Simulation summary

| crystal | symmetry | system | theory | length of lattice vector c [Å] | density ρ [g/cm^3] | average nearest-neighbor distance ⟨d_NN⟩ [Å] | shortest bond length from Al to its first coordination sphere [Å] | longest Al–X distance (X = first-shell neighbor) [Å] | ε_zz (z normal to the (100) plane) [%] | lab value |
|---|---|---|---|---|---|---|---|---|---|---|
| AlP (aluminum phosphide) | No. 136 | +1% biaxial strain in the (100) plane | r2SCAN meta-GGA | 3.932 | 2.226 | 2.364 | 2.364 | 2.395 | -1.082 | unstrained AlP (cubic, F-43m): density 2.4 g/cm³ (300 K) |